At the r2SCAN-L level, AuScCaTe3 (space group P2_1/m, monoclinic) (remark: doubtful: it includes the strain energy of another functional's geometry) shows a ΔH_f of -1.1 eV per atom.
According to DFT-PBEsol, SnPt2U2 (space group P4/mbm, tetragonal) has a ΔH_f of -0.5 eV per atom.
According to optPBE-vdW, ordered Ta0.5Nb0.5W2 (space group P-3m1, trigonal) (remark: doubtful: it includes the strain energy of another functional's geometry) has a ΔH_f of -0.1 eV per atom.
According to hybrid DFT (HSE06), GaAlPtAg3 (space group Pm, monoclinic) (remark: doubtful: it includes the strain energy of another functional's geometry) has a ΔH_f of -0.3 eV per atom.
According to SevenNet-l3i5 (machine-learned potential), InPbCsBr4Cl2 (space group C2, monoclinic) has a ΔH_f of -1.3 eV per atom.
According to r2SCAN+SOC, In2PtRhBa (space group P4/nmm, tetragonal) (remark: doubtful: it includes the strain energy of another functional's geometry) has a ΔH_f of -0.7 eV per atom.
According to rev-vdW-DF2, CuBa2O4 (space group I4/mmm, tetragonal) (remark: doubtful: it includes the strain energy of another functional's geometry) has a ΔH_f of -2.0 eV per atom.
According to DFT (r2SCAN), Pt3Mo (space group I4/mmm, tetragonal) has a ΔH_f of -0.3 eV per atom.
At the rev-vdW-DF2 level, Sr2Ag2In (space group C2/c) (remark: doubtful: it includes the strain energy of another functional's geometry) shows a ΔH_f of -0.4 eV per atom.
According to hybrid DFT (HSE06), Au3Ag5 (space group I-4m2) (remark: doubtful: it includes the strain energy of another functional's geometry) has a ΔH_f of -0.1 eV per atom.
According to hybrid DFT (HSE06), YMnFeSi2 (space group I-4m2) (remark: doubtful: it includes the strain energy of another functional's geometry) has a ΔH_f of -0.4 eV per atom.
According to PET-OMAD-S (machine-learned potential), AlZn5Sr6 (space group Cmmm, orthorhombic) has a ΔH_f of -0.2 eV per atom.
At the hybrid DFT (HSE06) level, MnAgCuSiS4 (space group I-4, tetragonal) shows a ΔH_f of -0.7 eV per atom.
At the vdW-DF-cx level, LaYAl2O6 (space group Imm2) (remark: doubtful: it includes the strain energy of another functional's geometry) shows a ΔH_f of -3.7 eV per atom.
According to MACE-MPA-0 (machine-learned potential), Pd3Pt5 (space group P4/mmm, tetragonal) has a ΔH_f of 0.0 eV per atom.
According to r2SCAN-L, NbHf2CN2 (space group I4mm, tetragonal) (remark: doubtful: it includes the strain energy of another functional's geometry) has a ΔH_f of -1.4 eV per atom.
At the WC level, LaBiO3 (space group R3c, rhombohedral) (remark: doubtful: it includes the strain energy of another functional's geometry) shows a ΔH_f of -2.3 eV per atom.
At the DFT (r2SCAN) level, Zr4C2NO (space group Cmmm, orthorhombic) shows a ΔH_f of -1.8 eV per atom.
According to HSE06+D3(BJ), In2Sb2Te5S (space group Cm, monoclinic) has a ΔH_f of -0.3 eV per atom.
According to MACE-MPA-0 (machine-learned potential), SnPb4Te5 (space group I4/mmm, tetragonal) has a ΔH_f of -0.4 eV per atom.
According to hybrid DFT (HSE06), RhCo5Zr2Ti4 (space group I4/mmm, tetragonal) (remark: doubtful: it includes the strain energy of another functional's geometry) has a ΔH_f of -0.2 eV per atom.
At the DFT-PBEsol level, La3B2N4 (space group Immm) shows a ΔH_f of -1.4 eV per atom.
At the MACE-MPA-0 (machine-learned potential) level, RhCu4Al5 (space group P4/m) shows a ΔH_f of -0.4 eV per atom.
At the PET-OMat-S (machine-learned potential) level, AuTa4C2As (space group P-6m2, hexagonal) shows a ΔH_f of -0.5 eV per atom.